Simulation summary

DFT (r2SCAN) run on tetragonal LaAu2O4 (space group I41/a) finished: mean electron effective mass = 6.40 m_e
r2SCAN+rVV10 run on monoclinic CaAsI (space group P21/m) finished: colour CIELAB (L*) = 65, colour CIELAB (a*) = -3, colour CIELAB (b*) = -3, colour CIELAB (C*) = 4
hybrid DFT (HSE06) run on orthorhombic RbEuZnS3 (space group Cmcm) finished: calculated least direct gap = 1.34 eV
r2SCAN+rVV10 run on rock-salt YSb (space group Fm-3m) finished: bulk modulus = 66 GPa; vs expt.: bulk modulus 58 GPa
r2SCAN+U run on monoclinic Ba3Mn2V4O14F2 (space group C2/m) finished: mean electron effective mass = 6.50 m_e
r2SCAN+U run on triclinic Ti9O17 (space group P-1) finished: electrons per atom (filled shells, Ti 3d) = 1.9, band centre from the valence band top (filled shells, Ti 3d) = -5.33 eV, electrons per atom (filled shells, O 2p) = 4.9, band centre from the valence band top (filled shells, O 2p) = -4.86 eV
DFT (r2SCAN) run on orthorhombic Sc3Zr3Al2 (space group Pmmm) finished: volume = 21.2 Å³/atom
DFT (r2SCAN) run on tetragonal LaRhPtIn2 (space group P4/nmm) finished: interband ε2 (3 eV) = 10, interband ε2 (5 eV) = 5.3
DFT (r2SCAN) run on tetragonal Ca2Pt4CuGa3 (space group P-4m2) finished: elastic constant (C11) = 149 GPa, elastic constant (C12) = 95.4 GPa, elastic constant (C13) = 109 GPa, elastic constant (C33) = 177 GPa, elastic constant (C44) = 34.3 GPa, elastic constant (C66) = 49.7 GPa
DFT (r2SCAN) run on monoclinic Pd8InTe2 (space group C2/m) finished: field gradient Vzz (In) = -4.02 ×10²¹ V/m², field gradient's asymmetry (In) = 0.71, quadrupole coupling size (In) = 75.0 MHz, highest NQR line (In) = 12.0 MHz, field gradient Vzz (Te) = -7.42 ×10²¹ V/m², field gradient's asymmetry (Te) = 0.80
DFT (r2SCAN) run on tetragonal Ti2MoRh (space group P4/mmm) finished: absorption of a small sphere in water (400 to 700 nm) = 12 μm²/μm³, absorption of a small sphere in water (700 to 1350 nm) = 3.6 μm²/μm³
DFT (r2SCAN) run on RaPb2BrF5 (space group P4/nmm) finished: hole mass (in the ab plane) = 1.6 m_e
DFT (r2SCAN) run on C15H14O2 (space group P-1) finished: r2SCAN gap without the coupling = 2.54 eV
r2SCAN+rVV10 run on orthorhombic CsLuZnSe3 (space group Cmcm) finished: mean electron effective mass = 0.53 m_e
DFT (r2SCAN) run on hexagonal RaMnS3 (space group P63/mmc) finished: electron mass (in the ab plane) = 1.0 m_e, electron mass (along c) = 0.54 m_e
r2SCAN+rVV10 run on rhombohedral Rb3Bi3US8 (space group R-3m) finished: quadrupole coupling size (Bi) = 73.7 MHz, highest NQR line (Bi) = 11.5 MHz